BiAgBaTe3 (P2_1/m); PET-MAD-S 1.6 (machine-learned potential); shear modulus (Hill average) 16.58 GPa; Young's modulus (Hill average) 42.29 GPa; Poisson's ratio (Hill average) 0.276; longitudinal speed of sound in a polycrystal 2.840 km/s; transverse speed of sound in a polycrystal 1.581 km/s; elastic Debye temperature 160.3 K
ZnCdTe2 (R3m); Stillinger-Weber (force field); lowest optical phonon at the zone centre (negative if imaginary) 36.56 cm⁻¹